Simulation summary

formula	system	theory	remark	C-O distance in the transition state (breaking bond) [Å]	magnitude of the transition state's imaginary frequency (rigid slab) [cm-1]	net Bader charge on the adsorbate in the transition state [e]	zero-point correction to the forward barrier [eV]
the reaction HCHO* → CH2* + O* on Co/Si-terminated CoSi(100)	-	rev-vdW-DF2	-	1.97	371	-1.30	-0.03
CO2* → CO* + O* step on an Mo(110) surface pre-dosed with 10.7 CO per nm²	1.12 nm² cell	rev-vdW-DF2	the saddle is mainly another motion than the bond's breaking	1.37	157	-1.12	-0.06
the reaction CH2CHCHCH2O* → CH2CHCHCH2* + O* on Ru(0001)	-	rev-vdW-DF2	-	1.95	441	-0.89	-0.09
elementary step HCHO* + * → CH2* + O* on Rh(111)	-	rev-vdW-DF2	-	2.04	441	-0.66	-0.08